HSE06 on r²SCAN+rVV10 geometries predicts that polar orthorhombic ZrO$_2$ (space group Pca2_1) with 6.25% of the cations replaced by Ga and 3.12% of the anions replaced by F (at zero stress, one Zr$_{30}$Ga$_2$O$_{62}$F$_2$ SQS realization, spatially uniform switching, roles of polar and spacer layers exchanged) (remark: not checked against measurements) has a switching barrier of 43.9 meV per formula unit.
LDA gives wurtzite Al$_{0.83}$Sc$_{0.17}$N doped with 4.17% La on the cation sites (cell relaxed to zero stress, single Al$_{38}$Sc$_8$La$_2$N$_{48}$ SQS, lowest-energy polarization inversion path found with no imposed uniformity, 48 f.u.) (remark: not checked against measurements) a switching barrier of 69.3 meV per formula unit.